Computed values

amorphous SiO2 after drying, with 1.4 free OH/nm² and exposed, strained Si centers, surface O atom (bonded to Si, and to B of the adsorbate; 0.9 Å below the adsorbate-free surface's top heavy atom) beside reacted BCl3 (split into BCl2 (on O) and Cl (on Si)), coverage 0.69 per nm² by PBEsol ΔSCF on r2SCAN+rVV10 geometries (remark: its lab check passed, but had no case like this; one small patch, and a learned potential made the glass; the surface is metastable, as it has a lower form; other products may be lower) → O 1s XPS binding energy referred to the vacuum level of the surface before adsorption and calibrated to a single measured peak 538.66 eV, O 1s chemical shift referenced to the substrate's own O 1s line 0.49 eV
hydroxylated α-Al2O3(0001), with 15.3 bridging OH per nm², surface O atom (bonded to 2 H and 2 Al; donating 2 H bonds to O; level with the adsorbate-free surface's top heavy atom) beside intact adsorbed CF3COOH, coverage 0.73 per nm² by HSE06 ΔSCF on r2SCAN+rVV10 geometries (remark: its lab check passed, but had no case like this; partly dissociated, with a bond stretched by over 18%) → O 1s XPS binding energy referred to the vacuum level of the surface before adsorption and calibrated to a single measured peak 536.53 eV, O 1s chemical shift referenced to the substrate's own O 1s line 2.37 eV
hydroxylated monoclinic HfO2(-111) surface (2.3 terminal OH/nm², 2.3 bridging OH/nm²), O atom (in HMoO3; bonded to H and Mo) of the adsorbed product of the step O-MoO2Cl* + H2O → O-MoO2(OH)* + HCl (earlier: MoO2Cl2 binds at O-H and loses Cl as HCl), coverage 0.76 per nm² by HSE06 ΔSCF on r2SCAN+rVV10 geometries (remark: its lab check passed, but had no case like this; the product may have lower forms) → O 1s XPS binding energy referred to the vacuum level of the surface before adsorption and calibrated to a single measured peak 537.52 eV, O 1s chemical shift referenced to the substrate's own O 1s line 2.32 eV